First-principles data

MoSi4C5 [#156], substitutional Ga impurity at the Si site (site 4 of 4), 1/16 substitution
functional: r²SCAN
energy of substitution: 1.09 eV

(100) tetragonal HfO2 surface, 3.5 Å thick
functional: PBE
ionization energy: 6.24 eV

ordered Hf0.5Ti0.5Si [#11]
functional: LDA
a-axis length: 5.067 Å
cell parameter along the b axis: 3.660 Å
cell parameter along the c axis: 6.631 Å
mass density: 7.631 g/cm³
mean nearest-neighbour distance: 2.501 Å
conventional unit cell angle β: 91.04 degrees

ordered InP0.5As0.5 [#160]
functional: HSE06
computed energy band gap: 0.60 eV

In2GaAsSb2 [P3m1]
functional: PBE
lowest optical phonon frequency at Γ (imaginary shown as negative): 32.08 cm-1

V2CdMnO7 [#5]
functional: HSE06
remark: not the ground state; doubtful: the result may owe much to the strain of another method's geometry
computed energy band gap: 1.18 eV

ordered W0.5Mo0.5N [#194], substitutional Sn impurity at the Mo site, 25% Sn-doped
functional: LDA
DOS near E_F (about ±0.4 eV): 0.407 states/eV per atom

ordered Ge0.75Si0.25O2 [#12]
functional: PBEsol+D3
volume per atom: 9.1 Å³ per atom

GeSi5C5Sn [#156], substitutional B impurity at the C site (site 2 of 5), 20% B-doped
functional: r2SCAN+SOC
DOS near E_F (about ±0.4 eV): 0.148 states/eV per atom

(110) rock-salt LaSe surface, 12.8 Å thick
functional: MACE-MPA-0 (machine-learned potential)
surface energy σ: 0.84 J/m²

WMoSe4, sheet
functional: PBEsol
EA: 5.02 eV

Re2C [#194], neutral native C interstitial, 24-site supercell, μ_Re at the Re-rich limit
functional: RPBE
remark: doubtful: it includes the strain energy of another functional's geometry
formation energy E_f: 3.64 eV

(111) Ru3Pd surface [#221], 13.1 Å thick
functional: PBEsol
remark: doubtful
DOS near E_F (about ±0.2 eV): 1.296 states/eV per atom

WGeSi [#129]
functional: PBE
computed energy band gap: 0.00 eV

Mg3AsP [#67]
functional: SevenNet-0 (machine-learned potential)
volume per atom: 23.1 Å³ per atom

(11-20) YLaO3 surface [#156], 7.6 Å thick
functional: rev-vdW-DF2
ionization energy: 4.29 eV